DFT results

At the an optimally tuned hybrid (PBE-based, with a spin-orbit correction) level, K2LiRhCl6 (Fm-3m) shows a theoretical excess of the least direct gap over the band gap, by the optimally tuned hybrid of 0.00 eV.
At the an optimally tuned hybrid (PBE-based) level, lithium beryllium phosphate (LiBePO4) (R3) shows a theoretical excess of the least direct gap over the band gap, by the optimally tuned hybrid of 0.11 eV, a tuned share of exact exchange at short range of 37.2 % and a spread of the Wannier function that it's tuned on of 1.47 Å².